DFT results

Nb₃Se₄ (101̄0) grown on Sm (0001) by r²SCAN+rVV10 → work of separation 2.06 J/m², shortest distance across 2.78 Å, contact potential 1.53 eV
Cs₂O (0001) grown on CaZn₂As₂ (0001) by r²SCAN+rVV10 → work of separation 0.398 J/m², shortest distance across 3.98 Å, interface dipole -1.80 eV